1. Y2TaNbN4O2 (Pm): HSE06 hybrid DFT heat of formation -2.01 eV atom⁻¹
2. RuSb (Pnma): PBEsol+DMFT largest screened d-shell local moment in the paramagnetic phase 0.136 Bohr magnetons, highest instantaneous on-site magnetic moment of the d electrons 1.424 Bohr magnetons, ratio of the quasiparticle effective mass to the band mass 1.186
3. cubic CaSiO3 perovskite (Pm-3m), Fe substituting for Si, 1 in 8: r2SCAN meta-GGA a-axis lattice constant 3.600 Å, ⟨d⟩ from the doped site to its 6 NNs 1.881 Å, volumetric strain based on volume per atom 2.488 %
4. Nb-V-W compound NbV4W5 (P4/mmm), (110) surface, 8.7 Å film: HSE06 hybrid DFT electronic DOS in a window of about ±0.2 eV centered on the Fermi energy 0.609 states/eV per atom
5. BiInMn2O6 (bismuth indium manganese oxide) (R3), Sn_Bi defect, 1 in 4: HSE06 hybrid DFT theoretical largest eigenvalue gap in the neighborhood of the Fermi level 0.729 eV, theoretical ε(lowest unoccupied) − ε(highest occupied) 0.729 eV, cell spin magnetic moment 33 Bohr magnetons, maximum local spin moment 4.442 Bohr magnetons
6. pyrite iridium oxide: HSE06 hybrid DFT electronic DOS in a window of about ±0.4 eV centered on the Fermi energy 0.541 states/eV per atom
7. Mg2Al3B10 (P6/mmm), Ga substituting for Al (site 1 of 2), 8.33% Ga: r2SCAN meta-GGA a-axis lattice constant 3.025 Å, unit-cell edge length c 16.72 Å, ⟨d⟩ from the doped site to its 12 NNs 2.370 Å, volumetric strain based on volume per atom 0.481 %
8. zirconium diselenide (ZrSe2) (R-3m): TASK average electron effective mass 0.48 m_0
9. Hf2CoNiSi2 (R3m), Ge substituting for Si (next to 3 Co and 1 Ni), 1 in 8: PBEsol+DMFT largest screened d-shell local moment in the paramagnetic phase 0.332 Bohr magnetons, highest instantaneous on-site magnetic moment of the d electrons 1.393 Bohr magnetons
10. Zr2TaSiC4 (P3m1), (11-20) surface, 8.5 Å film: r2SCAN meta-GGA mean nearest-neighbour distance 2.006 Å, distance between the top and bottom atomic planes of the slab 7.199 Å, min. internuclear distance 1.809 Å
11. La-Pt-Ni-Zn compound La3Pt2NiZn3 (P-62m), Pt_Zn^{0} defect, 27-atom cell, from the pure elements: r2SCAN+rVV10+SOC (remark: doubtful: it includes the strain energy of another functional's geometry) formation enthalpy -0.85 eV
12. Sr2CdO3 (strontium cadmium oxide) (Imm2), Sr_Cd^{0} defect, 30-atom cell: HSE06 hybrid DFT theoretical largest eigenvalue gap in the neighborhood of the Fermi level 3.284 eV, theoretical ε(lowest unoccupied) − ε(highest occupied) 3.284 eV
13. Li4SSe (P4/mmm), Cl substituting for S, 1 in 4: MS-PBEl ΔE_sub 1.88 eV
14. Hf5Se4 (I4/m), neutral Hf vacancy (13-fold site), 27-atom cell: r2SCAN meta-GGA average displacement of first-nearest-neighbor atoms away from the defect site -0.004 Å, largest displacement magnitude among host-lattice atoms 0.129 Å
15. GeSi5 (P21/m), (010) surface, 5.8 Å film, hydrogen-capped: HSE03 theoretical band gap E_g 1.98 eV
16. W-Pd compound WPd2 (Immm): PET-OMat-S (machine-learned potential) G_VRH 89.04 GPa, aggregate Young's modulus Y (VRH) 235.2 GPa, ν_VRH 0.321, longitudinal wave velocity of the polycrystalline aggregate 4.828 km/s, speed of sound (shear waves, polycrystal) 2.479 km/s, Debye characteristic temperature from elastic data 334.0 K
17. AlSiCN (P3m1), Sn_Si defect, 1 in 18: MACE-MPA-0+D3(BJ) (machine-learned potential) ΔE_sub 3.51 eV
18. Zn-Sn-Bi compound ZnSn2Bi (R3m): GGA-PBEsol electronic DOS in a window of about ±0.2 eV centered on the Fermi energy 0.410 states/eV per atom, ⟨v_F⟩ 8.782 10⁵ m/s
19. BaFeO6I (P312), Ba_i^{0} defect, 27-atom cell, from the pure elements: r2SCAN meta-GGA (remark: not the ground state; doubtful) formation enthalpy -2.19 eV
20. Ti-Nb-Pd compound Ti2NbPd (P4/mmm), Nb_Ti^{0} defect, 32-atom cell, from the pure elements: r2SCAN meta-GGA formation enthalpy 0.34 eV
21. Mn-Fe-Pt-Ni compound MnFe4PtNi4 (P4mm), (110) surface, 3.6 Å film: HSE06 hybrid DFT electronic DOS in a window of about ±0.2 eV centered on the Fermi energy 0.227 states/eV per atom, spin polarisation of the electronic states near the Fermi level 8.69 %, maximum local spin moment 4.287 Bohr magnetons
22. Mo-Cr compound MoCr8, film, in (101) orientation,, about 8 Å thick ({310} on the underlying cubic axes), with W for the outermost Cr: HISS theoretical band gap E_g 0.00 eV
23. Ti8C3N2 (C2/m), (110) surface, 5.1 Å film: r2SCAN+D3(BJ)-ATM electronic DOS in a window of about ±0.2 eV centered on the Fermi energy 0.998 states/eV per atom
24. HfZrTaS6 (P312): r2SCAN+SOC (remark: doubtful: it includes the strain energy of another functional's geometry) heat of formation -1.58 eV atom⁻¹